Calculated properties

[HSE06] HfO4Zr in No. 7, La_Zr–La_Zr complex, polar orthorhombic phase, Hf and Zr in alternate (001) planes, charge -1, spin 1/2, about C1 symmetry, nucleus: Hf with 7 O at 1.98 to 2.30 Å, 3.97 Å from the atom with the most spin (remark: this charge is never the stable one; the isotropic part lacks core polarization): Hf-177 isotropic HFCC = 14.9 MHz, axial part (A∥ − A_iso)/2 of the ¹⁷⁷Hf hyperfine tensor = 4.92 MHz